rhombohedral Ni3Co4Fe (R3m, No. 160) by r2SCAN → DOS within ~0.2 eV of EF 0.898 states/eV per atom, spin polarisation in the vicinity of the Fermi level -70.46 %, largest on-site spin moment 2.868 μ_B
orthorhombic Pt2Ta (Pnma, No. 62), (001) surface, 12.8 Å film by r²SCAN+D3(BJ) → DOS within ~0.2 eV of EF 0.468 states/eV per atom
tetragonal Mo5WTa4 (P4/mmm, No. 123) by PBEsol → DOS within ~0.2 eV of EF 0.531 states/eV per atom, G_VRH 105.3 GPa, VRH-averaged elastic modulus E 278.1 GPa, stiffness matrix element C11 449.7 GPa, stiffness matrix element C12 161.0 GPa, stiffness matrix element C13 164.4 GPa
TaV2Ge6 (C222), (001) surface, 13.2 Å film by PBEsol → DOS within ~0.2 eV of EF 0.663 states/eV per atom, spin polarisation in the vicinity of the Fermi level -5.09 %, largest on-site spin moment 1.186 μ_B
tetragonal Ni4YbAs2 (P4_2/mnm, No. 136), (001) surface, 9.2 Å film by HSE06 → DOS within ~0.2 eV of EF 0.572 states/eV per atom
IrIn2, (110) film, about 9 Å thick, with Sn for the outermost In by rMS-RPBEl (remark: doubtful) → DOS within ~0.2 eV of EF 0.542 states/eV per atom
orthorhombic In2AuCa (Cmcm, No. 63), (001) surface, 11.3 Å film by HISS+SOC → DOS within ~0.2 eV of EF 0.499 states/eV per atom
rhombohedral ScLaSe2 (R-3m, No. 166), (11-20) surface, 7.9 Å film by r2SCAN → DOS within ~0.2 eV of EF 0.678 states/eV per atom